| Formula | Symmetry | Method | Remark | ΔHf [eV atom⁻¹] |
|---|---|---|---|---|
| BaCaZn | I4mm | r²SCAN | - | -0.13 |
| MgLaAuP2 | P3m1 | LDA | - | -0.97 |
| Ga2TiIn | No. 123 | RPA@r2SCAN | - | -0.18 |
| Hf2Zr2O | P4/mmm | HSE06 | - | -1.10 |
| WInN3 | No. 11 | HSE06 | doubtful: it includes the strain energy of another functional's geometry | -0.01 |
| AgLaCaSe3 | No. 11 | rSCAN | doubtful: it includes the strain energy of another functional's geometry | -1.76 |
| Cd2GaAl | C2/m | r²SCAN | - | 0.13 |
| Ga2La2O2Se3S | No. 26 | PBEsol | - | -1.85 |